Calculated properties

| Formula | Space group | Theory | Remark | E_f [eV per atom] | lab value |
|---|---|---|---|---|---|
| BaZn₂GeGa | I4mm | DFT-PBEsol | - | -0.41 | - |
| POBr | P4/nmm | DFT-r2SCAN | doubtful: it includes the strain energy of another functional's geometry | -0.45 | - |
| Cs₂TeCl₄I₂ | I4/m | DFT-r2SCAN | - | -1.38 | - |
| CsNO₂ (cesium nitrite) | Imm2 | AM05 | - | -1.19 | CsNO2 (Pm-3m): formation enthalpy = -85 kcal/mol, or -0.921 eV/atom (298 K) |
| Al₆P₅As | C222 | PET-OMAD-S (machine-learned potential) | - | -0.54 | - |
| MgPb₂S₂Se | I4/mmm | DFT-PBEsol | - | -0.77 | - |
| ZrNi₅As | P4/mmm | OFR2 | - | -0.34 | - |
| Li₂NbAsO₆ | R3̄ | r2SCAN+D3(BJ)-ATM | - | -2.23 | - |